compound; symmetry; system; method; remark; result
Zn(N3)2; P21/c; neutral Zn vacancy, Zn-rich; r2SCAN+rVV10; -; Δμ_tot 0.0 μB
Cl3I; P2_1/c, monoclinic; hydrogen at an interstitial site; hybrid DFT (HSE06); -; "(1+/0) thermodynamic transition level above the valence band edge 1.42 eV; (1+/0) thermodynamic transition level below the conduction band edge 1.47 eV; (0/1-) thermodynamic transition level above the valence band edge 1.96 eV; (0/1-) thermodynamic transition level below the conduction band edge 0.93 eV"
C7H6Cl2N4; P2_1/c, monoclinic; nitrogen vacancy, site 4e at 0.23 0.74 0.64; r2SCAN+rVV10 with HSE06 band edges; -; "(1+/0) thermodynamic transition level above the valence band edge 0.39 eV; (1+/0) thermodynamic transition level below the conduction band edge 3.26 eV; (0/1-) thermodynamic transition level above the valence band edge 3.09 eV; (0/1-) thermodynamic transition level below the conduction band edge 0.55 eV"
Zn2WO4 (zinc tungsten oxide); C2/c, monoclinic; -; DFT (r2SCAN); -; enthalpy of formation -1.8 eV/atom
Ni2Zn3Ge (nickel zinc germanide); Fd-3m, cubic; (111) surface plane, top layer a half layer of Ge, then 3 Zn; DFT (r2SCAN); -; electron work function 4.2 eV
BBaFO3Zn; P-6, hexagonal; oxygen-site chlorine, in the growth that favours it most; r2SCAN with HSE06 band edges; -; ΔH_f (E_F = E_VBM + E_g/2) 2.68 eV
intermetallic Ca6AuIn2; P4_2/mnm, tetragonal; migration of the calcium vacancy, path: the easiest that leads in all three directions; r2SCAN on a learned potential's paths; -; E_m (3D) 0.97 eV
Ge7Si25; P1; (02-3) surface, ending in Ge2Si14 over Ge5Si11, from the bulk band edges; hybrid DFT (HSE06); -; valence band maximum below the vacuum level 5.2 eV
CaFe2O4-type BaGd2O4; -; -; DFT (r2SCAN); -; net magnetic moment μ 0.0 μB/atom
PS4Sc; P-1, triclinic; (010) surface plane, top layer S, then S and P, from the bulk band edges; hybrid DFT (HSE06); -; valence band maximum below the vacuum level 7.2 eV
ordered Hf0.75Zr0.25Se2; R-3m, rhombohedral; -; r2SCAN+rVV10; -; "shortest Hf–Se bond length 2.67 Å; shortest Zr–Se bond length 2.69 Å"
InGaZnO4 (indium gallium zinc oxide); P2/m, monoclinic; pair made of antisite gallium on the zinc sublattice and an indium vacancy, an ordered alloy; DFT (r2SCAN); "the host may rearrange around Ga_Zn–v_In(+1); Ga_Zn–v_In can rearrange into a lower defect; the host may rearrange around v_In(0)"; pair binding energy (positive = bound) for (Ga_Zn-V_In)^1+ from Ga_Zn^1+ + V_In^0 0.02 eV